Calculated properties

the reaction Ru(chd)(CO)* → Ru(CO)* + chd* on Ru(10-15) (chd: 1,3-cyclohexadiene) was studied in rev-vdW-DF2 (remark: this method puts whole depositions too far uphill), where its reaction energy with each species adsorbed separately equals -0.29 eV.

The reaction HfCp2Me2 → Hf(C5H5)2Me* + Me* (HfCp2Me2 = bis(cyclopentadienyl)dimethylhafnium) at a full inhibitor layer of 3-hexyne (bound by hexyne → C6H9* + ½ H2; 3.4 per nm²) on bare W(110) (1.48 nm² cell) was studied in r2SCAN+rVV10, where its reacting Hf–C bond distance at the saddle point equals 3.36 angstrom and its reacting C–W bond distance at the saddle point equals 3.18 angstrom.

An ordered monolayer of the amine C4H11N (R-NH2 → RNH2*, R = butyl) on bare (0001)-oriented cobalt surface (5.44 molecules per nm², 2 per cell) was studied in rev-vdW-DF2 (remark: not checked against measurements; uncertain by about 0.2 μB), where its spin moment of the ferromagnetic slab after coating minus that before equals -0.2 μB per molecule.

Within HSE06 on r2SCAN geometries, a Ga atom (neighbours O at 1.81, 1.87 and 1.91 Å; nearest metal Zn at 2.95 Å; 1.91 Å from the defect) with the most spin in its sphere at an O vacancy (charge +1; the missing O was bonded to 1 In, 1 Ga and 1 Zn; nearest metals Ga at 1.9 Å, Zn at 2.4 Å, In at 2.5 Å, Zn at 2.9 Å and In at 3.5 Å) in amorphous mixed oxide of indium, gallium and zinc in the atomic proportions 4:2:3 (remark: not checked against measurements; a learned potential made the glass; it may ionize in a larger cell; this method's Ga and In couplings were 30 to 70% too small in two measured radicals; the isotropic part lacks core polarization; this form is never the stable one in HSE06) is found to have a ⁶⁹Ga isotropic hyperfine coupling constant of 2586 MHz, a principal value of A(⁶⁹Ga) with the smallest magnitude of 2513 MHz, an intermediate-magnitude principal component of the gallium-69 hyperfine interaction of 2516 MHz and a principal value of A(⁶⁹Ga) with the largest magnitude of 2728 MHz.

An O atom (bonded to 2 In and 1 Ga; 2.56 Å from the defect) at an O vacancy holding one H (charge +1; as H on metal; the missing O was bonded to 1 In and 2 Ga; nearest metals Ga at 2.0 Å, In at 2.0 Å, Ga at 2.4 Å, Ga at 3.5 Å and Zn at 3.5 Å) in amorphous mixed oxide of indium, gallium and zinc in the atomic proportions 2:3:1 was studied in LAK on r2SCAN geometries (remark: such values missed their lab check; a learned potential made the glass), where its ¹⁷O quadrupolar coupling constant C_Q equals 4.35 MHz.

Within r2SCAN+rVV10, one N2 molecule in a-AlN (at one cell's lowest site, centred 2.19 Å from the nearest atom of the undisturbed glass, closest contact N to N 2.27 Å, at rest) (remark: a learned potential made the glass; for the intact gas, which may also react with the glass; the gas is partly an ion, which semilocal DFT favours) is found to have a net charge of the molecule from Bader analysis of -0.45 e, a molecular bond length d of 1.133 angstrom, a max. atomic displ. (host atoms) of 0.24 angstrom and an E_strain (glass) of 0.51 eV.

the (012) twin boundary in monoclinic HfO2 was studied in DFT-r2SCAN (remark: a lower structure may exist; may depend on the cell's size; the boundary is a wide layer), where its largest cavity radius, center to nearest nucleus equals 2.36 angstrom.

BCl3 adsorbed on amorphous Si3N4 with 4.3 NH2 and 4.3 NH per nm² (1.16 nm² cell) was studied in HSE06-D3(BJ)//r2SCAN+rVV10 (remark: not checked against measurements; includes a surface proton's move; one patch of a glass that a learned potential made; the slab has a lower form), where its ΔE_ads for the molecularly adsorbed state (negative = stable) equals -2.01 eV.

A surface Mo atom (bonded to 2 O and 10 Mo, and to O of the adsorbate; 1.1 Å below the adsorbate-free surface's top heavy atom) beside the adsorbed product of the step H2O → OH* + H* (H2O dissociates at a bond to H) on O(2×1)/Mo(110) with threefold-hollow adsorption at θ_O = 0.5 (coverage 0.89 per nm²) was studied in PBEsol ΔSCF on r2SCAN+rVV10 geometries (remark: the product may have lower forms), where its Mo 3d5/2 core-electron binding energy (CEBE) from EF on a scale anchored to one measured line equals 228.36 eV and its binding energy offset of the molybdenum 3d5/2 photoemission peak from the substrate's own peak equals 0.46 eV.

Within r2SCAN+rVV10, the reaction Si-O + HCl → Si-Cl + H-O of one molecule with one Si-O bond in P-doped silica glass (PSG, atomic P/Si = 1/8, Si₃₂P₄O₇₄ supercell) (at one 1.63 Å bond picked as typical, with the attacked Si bonded to 4 O, and the leaving O to 2 Si at an angle of 156° to the bond, at the transition state) (remark: the glass is a bond-switching model; the highest of 3 saddles; a higher saddle may lie on the way) is found to have an attacked-Si Bader charge of 3.13 e, a q_Bader(leaving O) of -1.46 e, a Bader charge q of the Cl from the incoming molecule of -0.73 e and a q_Bader(transferred H) of 0.66 e.

Within DFT-HSE06, cobalt at the gallium position in InGaZnO₄ (P2/m, No. 10) (with its cations ordered, net spin 4 μB at charge 0 and 3 μB at charge -1) is found to have a mass-weighted lattice relaxation ΔQ between the 0 and -1 charge states of 2.32 amu^½ Å and a maximum ionic displacement between the 0 and -1 charge states of 0.16 angstrom.

Within ωB97M-V/SMD//B3LYP-D4, the aqueous Sc(OH)₂(H₂O)-NHSc(OH)₂(H₂O) + H₃PO₄ reaction (Sc–N cleavage, ScN cluster model) (3 further explicit waters, etchant at 1 mol/L, a path on which the metal first binds the new group) (remark: this method missed its lab check; rough, as its top isn't a saddle; the metal has fewer neighbors than in many solids, so may react far more easily than its film; the metal may hold too few waters; ωB97M-V's barriers on metals are below measured ones; forms with a further bridge, which can be much lower, were left out) is found to have a largest free energy barrier at 25 °C measured from the reactants or any preceding minimum of 54.5 kJ/mol and a log10 of the Eyring rate constant per bond (s⁻¹) at 25 °C and 1 M etchant of 3.3.

wurtzite AlN with 33.3% Lu on the cation sublattice ((0001) film at -2% biaxial strain, one quasi-random Al32Lu16N48 cell, lowest unconstrained path found for polarization reversal in 48 formula units) was studied in DFT-r2SCAN (remark: not checked against measurements), where its ferroelectric switching barrier equals 45.7 meV per formula unit.

the gas-phase reaction Zr(N(CH3)2)4 + SiH3OH → Zr(N(CH3)2)3(OSiH3) + HN(CH3)2 (second reactant: a molecular model of a lone silanol, in its smallest model; surface modeled: silica) was studied in ωB97X-D3(BJ), where its length of the first reactant's zirconium–nitrogen bond undergoing reaction equals 2.05 angstrom, its MBO of the reacting Zr–N bond in reactant 1 equals 0.90, its q_Hirshfeld(Zr) in the first reactant equals 0.67 e, its internuclear distance of the reacting H–O bond in the second reactant equals 0.96 angstrom and its Mayer's bond order for the reacting hydrogen-oxygen bond in the second-listed reactant equals 0.94.

Within ωB97X-D3(BJ), the pre-reactive complex for the silylation reaction MoCl₄ + Si₂H₆ → Mo(SiH₃)Cl₃ + SiH₃Cl in the gas phase (triplet) is found to have a Mo-Cl bond length (bond that breaks during the reaction) of 2.25 angstrom, a MBO of the Mo–Cl bond that breaks in the reaction of 1.07, a bond length d_Si–Si of the cleaving bond of 2.33 angstrom, a breaking Si–Si bond order from Mayer analysis of 0.92, a r(Mo–Si) for the bond made in the reaction of 3.19 angstrom and a MBO of the Mo–Si bond that forms in the reaction of 0.18.

Within r2SCAN with HSE06 band edges, carbon at the oxygen position in ordered Hf₀.₅Zr₀.₅O₂ (P-1, No. 2) (an ordered alloy, on the 2i site with 1 Hf + 2 Zr + 1 O neighbours at a mean 2.20 Å) is found to have a ZPL energy for hole capture by the +1 charge state of 2.81 eV, a reorganisation energy λ for hole capture by a centre of charge +1 of 1.51 eV and a full width at half maximum of the emission band at 300 K for hole capture at charge +1 of 0.77 eV.

Within DFT-r2SCAN, RhBi₃ (Pnma, No. 62) (axes b < a < c) (remark: without dispersion, so weakly bound layers or chains may lie too far apart) is found to have a lattice parameter a of 8.864 angstrom, a b-axis lattice constant of 4.374 angstrom and a c-axis lattice parameter of 11.461 angstrom.

a single gas-phase pair of neutral In and Bi atoms (lowest electronic state found) was studied in scalar-relativistic r2SCAN, where its energy of the second-lowest electron configuration found relative to the lowest at r = 2 Å equals 0.56 eV, its energy of the second-lowest electron configuration found relative to the lowest at r = 2.2 Å equals 0.06 eV, its energy of the second-lowest electron configuration found relative to the lowest at r = 2.4 Å equals 0.55 eV and its energy of the second-lowest electron configuration found relative to the lowest at r = 2.6 Å equals 0.25 eV.

YAuSn (P6₃mc, No. 186) (r2SCAN structure) was studied in DFT-HSE06, where its ballistic conductance per unit area across the (0001) plane equals 0.0441 ×10¹⁵ S/m², its ballistic conductance per unit area across the (10-10) plane equals 0.0692 ×10¹⁵ S/m², its ballistic conductance per unit area across the (11-20) plane equals 0.0712 ×10¹⁵ S/m² and its ballistic conductance per unit area across the (10-11) plane equals 0.0655 ×10¹⁵ S/m².

The nearest metal to an H on metal at interstitial H (charge -1) in amorphous mixed oxide of indium, gallium and zinc in the atomic proportions 1:1:4 was studied in LAK ΔSCF on r2SCAN geometries (remark: not checked against measurements; a learned potential made the glass; without the cell's charged background, about 0.2 eV higher per unit of positive charge; some sites include a lasting rearrangement of the glass; most sites probably have a lower form), where its Ga 2p XPS binding-energy shift from the element's average in the defect-free film (mean over 4 Ga-occupied sites) equals -0.13 eV, its Ga 2p CLS (min. of 4 Ga sites, site BE minus average Ga BE in the defect-free film) equals -0.40 eV, its shift in Ga 2p core-electron binding energy (ΔCEBE) from the Ga average of the film without defects, maximum of 4 gallium sites equals 0.34 eV, its Zn 2p XPS binding-energy shift from the element's average in the defect-free film (mean over 10 Zn-occupied sites) equals 0.19 eV, its Zn 2p CLS (min. of 10 Zn sites, site BE minus average Zn BE in the defect-free film) equals -0.02 eV and its shift in Zn 2p core-electron binding energy (ΔCEBE) from the Zn average of the film without defects, maximum of 10 zinc sites equals 0.47 eV.

The reaction H* + H* → H2(g) (recombinative desorption; both atoms leave one Ge atom) with both atoms from the first of two neighbouring top atoms that aren't dimerised (GeH-H and GeH-H) on Ge(001)-(2×1):H at an in-plane strain of −3.0% (2.41 nm² cell) was studied in transition-state theory on RPBE//r2SCAN+rVV10 (remark: r2SCAN+rVV10 missed its lab check on barriers), where its log k (base 10, s⁻¹), 300 °C equals 0.7, its log k (base 10, s⁻¹), 400 °C equals 2.7 and its log k (base 10, s⁻¹), 500 °C equals 4.1.

the gas-phase dissociative electron attachment e⁻ + RuCp(CO)2 → Ru(CO)2 + Cp⁻ was studied in PBE0-D3(BJ)//ωB97X-D3(BJ) (remark: not checked against measurements), where its thermochemical reaction threshold ΔE(0 K) equals 2.33 eV.

Within ωB97M-V/SMD//B3LYP-D4, Si-Cl cleavage by OH⁻(aq) in SiCl₃-Cl (3 further explicit waters, etchant at 1 mol/L, associative path) (remark: this method missed its lab check) is found to have a gas-phase electronic component of the free-energy barrier at 25 °C of -41.8 kJ/mol, a ΔΔG‡_solv (continuum model, 25 °C) of 34.9 kJ/mol, a ΔZPE term of the free-energy barrier ΔG‡ at 25 °C of 5.8 kJ/mol, a ΔH_therm contribution to ΔG‡(25 °C) of 0.8 kJ/mol and an entropic component of the activation free energy (−TΔS, 25 °C) of 51.4 kJ/mol.

A Zn atom (with a share of the trapped electrons; neighbours O at 1.97, 2.00 and 2.01 Å; nearest metal In at 2.53 Å; 2.34 Å from the defect) at an O vacancy holding one H (charge -1; as H on metal; the missing O was bonded to 1 In, 1 Ga and 2 Zn; nearest metals Zn at 2.1 Å, In at 2.3 Å, Zn at 2.3 Å, Ga at 2.5 Å and Ga at 3.4 Å) in amorphous mixed oxide of indium, gallium and zinc in the atomic proportions 1:1:2 was studied in r2SCAN ΔSCF (remark: not checked against measurements; a learned potential made the glass; metals trap two of the electrons, and in HSE06 such forms are almost never as stable as charge +1; includes a lasting rearrangement of the glass; without the cell's charged background, about 0.2 eV higher per unit of positive charge), where its Zn 2p core-level binding energy shift relative to the Zn average in the defect-free film equals 0.12 eV.